{"compound": "calcite LuBO3", "space_group": "R-3c", "system": "Zn substituting for B, 16.7% Zn", "method": "revPBE", "remark": "doubtful", "net spin magnetisation per cell [μB]": 1}
{"compound": "Ga₂InP₃", "space_group": "P3m1", "system": "point defect Ti_Ga (site 1 of 2), 1 of 8 replaced", "method": "LDA", "remark": "doubtful", "net spin magnetisation per cell [μB]": 1, "maximum local spin moment [μB]": 0.586}
{"compound": "BN", "space_group": "P3m1", "system": "Zn substituting for B (site 1 of 2), under +1% of biaxial strain in the (0001) plane, 1 in 18", "method": "LDA", "net spin magnetisation per cell [μB]": 1, "maximum local spin moment [μB]": 0.108}
{"compound": "Li₂MgMn₃O₈", "space_group": "R-3m", "system": "neutral point defect V_Li, periodic cell with 56 atoms", "method": "r2SCAN", "net spin magnetisation per cell [μB]": 35, "maximum local spin moment [μB]": 2.572}
{"compound": "Rb₄GaVF₁₂", "space_group": "P-3m1", "system": "neutral vanadium self-interstitial, periodic cell with 36 atoms", "method": "PBEsol", "net spin magnetisation per cell [μB]": 5, "maximum local spin moment [μB]": 1.918}
{"compound": "ScCdInO₄", "space_group": "R3m", "system": "neutral point defect V_Cd, periodic cell with 49 atoms", "method": "r2SCAN", "net spin magnetisation per cell [μB]": 2, "maximum local spin moment [μB]": 0.496}
{"compound": "GaAlO3", "space_group": "R3c", "system": "Zn substituting for Ga, 1 in 8", "method": "PBE", "net spin magnetisation per cell [μB]": 1, "maximum local spin moment [μB]": 0.092}
{"compound": "ordered MgGe₀.₅Si₀.₅N₂", "space_group": "Pc", "system": "point defect Bi_Si, 1 of 4 replaced", "method": "PBEsol+D3(BJ)", "net spin magnetisation per cell [μB]": 1, "maximum local spin moment [μB]": 0.281}
{"compound": "4H-SiC", "system": "point defect N_C (site 2 of 2), 1 of 16 replaced", "method": "PBEsol", "remark": "doubtful", "net spin magnetisation per cell [μB]": 0.182, "maximum local spin moment [μB]": 0.011}
{"compound": "TaWSe₄", "system": "point defect Fe_Ta in a sheet, 1 of 6 replaced", "method": "r2SCAN", "net spin magnetisation per cell [μB]": 2.348, "maximum local spin moment [μB]": 1.266}
{"compound": "Pb2AlTaO6", "space_group": "P4/mmm", "system": "neutral O vacancy (next to 2 Ta), 30-atom cell", "method": "PBE", "net spin magnetisation per cell [μB]": 0.082, "maximum local spin moment [μB]": 0.006}
{"compound": "ordered W₀.₂₅Mo₀.₇₅Se₀.₂₅Te₁.₇₅", "space_group": "P3m1", "system": "neutral point defect W_Te (site 5 of 7), periodic cell with 36 atoms", "method": "PBEsol", "net spin magnetisation per cell [μB]": 0.000, "maximum local spin moment [μB]": 0.000}
{"compound": "ordered Sc₀.₈Ga₀.₂N", "space_group": "R-3m", "system": "neutral point defect V_Sc (site 2 of 2), periodic cell with 40 atoms", "method": "r2SCAN", "remark": "doubtful: the moment doesn't fit the electron count, so bands are partly filled on this k-mesh", "net spin magnetisation per cell [μB]": 1.156, "maximum local spin moment [μB]": 0.216}
{"compound": "ordered AlP₀.₅As₀.₂₅Sb₀.₂₅", "space_group": "R3m", "system": "point defect Se_Sb, 1 of 4 replaced", "method": "PBE+D3", "remark": "doubtful", "net spin magnetisation per cell [μB]": 0.000, "maximum local spin moment [μB]": 0.000}
{"compound": "Sc₂O₃", "space_group": "R-3c", "system": "point defect Sn_Sc, doped with 25% tin", "method": "PBEsol", "remark": "doubtful: the moment doesn't fit the electron count, so bands are partly filled on this k-mesh", "net spin magnetisation per cell [μB]": 0.658, "maximum local spin moment [μB]": 0.171}
{"compound": "ordered Hf₀.₂₅Zr₀.₇₅O₂", "space_group": "P-4m2", "system": "point defect Ta_Zr (site 2 of 2), doped with 16.7% tantalum", "method": "PBE", "net spin magnetisation per cell [μB]": 0.919}